Simulation summary

Crystal & System & Theory & Remark & Infrared intensity (per cell, field normal to the surface) [km/mol] \\
\hline
clean 2×1-reconstructed Si(001) surface & band of the Si-P stretch of PH2 bonded to Si (mixed with the motion of the slab's own bonds; one mode per cell) at the reacting site after the step PH3(g) → PH2* + H* (at the two atoms of one dimer (bare Si and bare Ge)), cell covering 2.4 square nanometres & PBEsol & not checked against measurements; the product may have lower forms & 2.4 \\